First-principles data

r2SCAN run on fcc titanium, substitutional manganese, 1 in 27 finished: electronic density of states near the Fermi level (within about 0.4 eV) = 1.514 states/eV per atom, spin polarization near the Fermi level = -1.72 %, net μ_spin per cell = 2.806 μB, largest on-site spin moment = 3.737 μB
PBEsol run on tetragonal RuPtAl2 [P4/mmm], gold dopant on a platinum site, 1 in 8 finished: electronic density of states near the Fermi level (within about 0.4 eV) = 0.236 states/eV per atom
optB88-vdW run on tetragonal Ta2VW3 [P4/mmm] finished: electronic density of states near the Fermi level (within about 0.4 eV) = 0.792 states/eV per atom
r2SCAN+rVV10 run on orthorhombic Co2Ni2InSnSb2 [Pmm2] finished: electronic density of states near the Fermi level (within about 0.4 eV) = 0.685 states/eV per atom
r2SCAN+rVV10 run on trigonal AgMnSe2 [P-3m1], neutral selenium vacancy, 36-atom cell finished: electronic density of states near the Fermi level (within about 0.4 eV) = 0.363 states/eV per atom, spin polarization near the Fermi level = 78.58 %, net μ_spin per cell = 36.19 μB, largest on-site spin moment = 4.238 μB
HSE06 run on monoclinic Ca2SnSb2 [C2/m] finished: electronic density of states near the Fermi level (within about 0.4 eV) = 0.276 states/eV per atom
HSE03 run on Sc6PdSi2 [P31m], Bi substituting for Si, 1 in 6 (remark: doubtful: the cells may differ in a second way, such as a distortion that only some of them made, so their differences needn't come from the stated change) finished: electronic density of states near the Fermi level (within about 0.4 eV) = 0.889 states/eV per atom
PBEsol run on trigonal Ta2Ru [P-3m1], niobium dopant on a tantalum site (next to 5 Ru and 3 Ta), 1 in 24 finished: electronic density of states near the Fermi level (within about 0.4 eV) = 0.525 states/eV per atom
vdW-DF-cx run on rhombohedral IrRh2NiAl4 [R-3m], neutral nickel on the iridium site, 32-atom cell finished: electronic density of states near the Fermi level (within about 0.4 eV) = 0.489 states/eV per atom
TM run on orthorhombic MgZr3Ir2NiGa2 [Amm2] finished: electronic density of states near the Fermi level (within about 0.4 eV) = 0.571 states/eV per atom
PBEsol run on InCoSb [F-43m], Ni substituting for Co, 1 in 8 finished: electronic density of states near the Fermi level (within about 0.4 eV) = 0.615 states/eV per atom
PBEsol run on UAsTe [P4/nmm] finished: electronic density of states near the Fermi level (within about 0.4 eV) = 2.194 states/eV per atom, spin polarization near the Fermi level = 83.30 %, largest on-site spin moment = 2.046 μB [experiment: UAsTe (UGeTe type, I4/mmm): ordered moment = 1.6 μB (for U)]